Q: What does rev-vdW-DF2 give for 2Ha-tantalum diselenide (shear strain of +2.25% between the [1-100] and [0001] directions)?
A: The lowest optical phonon at the zone centre (negative if imaginary) is 15.09 cm⁻¹.

Q: What does DFT-r2SCAN give for CsHO (Cmc21, orthorhombic) (biaxially strained by -3% in the (001) plane)?
A: The lowest optical phonon at the zone centre (negative if imaginary) is 61.09 cm⁻¹, the mean electronic relative permittivity is 2.816 and the long-wavelength refractive index (mean over directions) is 1.678.

Q: What does DFT-r2SCAN give for the cadmium mercury sulfide Cd3Hg2S5 (I-4m2, tetragonal)?
A: The lowest optical phonon at the zone centre (negative if imaginary) is 20.92 cm⁻¹.

Task: estimate the DFT-PBEsol result for Hg4ZnSe2Te3 (Imm2, orthorhombic) (shear strain of +4.5% between the [001] and [010] directions).
Answer: lowest optical phonon at the zone centre (negative if imaginary) 15.17 cm⁻¹

Q: What does DFT-HSE06 give for the strontium silver sulfide SrAg2S2 (I41/amd, tetragonal) (uniaxially strained by -2% along [110])?
A: The lowest optical phonon at the zone centre (negative if imaginary) is 18.83 cm⁻¹.

Q: What does DFT (LDA) give for ScIr2Ga (Fm-3m) (+2% biaxial strain in the (110) plane)?
A: The lowest optical phonon at the zone centre (negative if imaginary) is 146.2 cm⁻¹.

Q: What does MACE-MPA-0 (machine-learned potential) give for Ba3GeS4O (R3m, rhombohedral)?
A: The lowest optical phonon at the zone centre (negative if imaginary) is 44.56 cm⁻¹.

Task: estimate the DFT (LDA) result for VSe2 (R3m) (at 4 GPa).
Answer: lowest optical phonon at the zone centre (negative if imaginary) 141.1 cm⁻¹

Q: What does DFT (LDA) give for the lead tin oxide Pb3SnO6 (R-3, rhombohedral) (under 1.5 GPa)?
A: The lowest optical phonon at the zone centre (negative if imaginary) is 70.19 cm⁻¹.

Task: estimate the r2SCAN+rVV10 result for SnB2O3H2 (P31m, trigonal).
Answer: lowest optical phonon at the zone centre (negative if imaginary) 144.5 cm⁻¹

Task: estimate the DFT-PBEsol result for the magnesium zinc oxide Mg4ZnO5 (I4/m, tetragonal).
Answer: lowest optical phonon at the zone centre (negative if imaginary) 192.5 cm⁻¹, mean electronic relative permittivity 3.618, long-wavelength refractive index (mean over directions) 1.902 and birefringence (extraordinary less ordinary index) 0.020

Q: What does DFT-PBEsol give for the Zr-Rh compound ZrRh2 (P63/mmc, hexagonal)?
A: The lowest optical phonon at the zone centre (negative if imaginary) is 76.43 cm⁻¹, the resistivity from phonons at 300 K (in the basal plane) is 36.15 μΩ cm, the resistivity from phonons at 300 K (along c) is 17.81 μΩ cm, the electron-phonon coupling constant λ is 0.292 and the electrons' mean free path at 300 K is 6.923 nm.

Task: estimate the rev-vdW-DF2 result for silicon phosphide (R-3m, rhombohedral) (under 4.5 GPa).
Answer: lowest optical phonon at the zone centre (negative if imaginary) 103.2 cm⁻¹

Q: What does DFT-r2SCAN give for cubic perovskite calcium zirconate?
A: The lowest optical phonon at the zone centre (negative if imaginary) is -172.4 cm⁻¹.

Q: What does DFT-r2SCAN give for the tin zinc nitride Sn2ZnN (P63/mmc, hexagonal) (in the unit cell of Ti2ZnN)?
A: The lowest optical phonon at the zone centre (negative if imaginary) is 62.07 cm⁻¹.

Task: estimate the DFT-r2SCAN result for Cd2Be4SOTe4 (C2).
Answer: lowest optical phonon at the zone centre (negative if imaginary) -233.7 cm⁻¹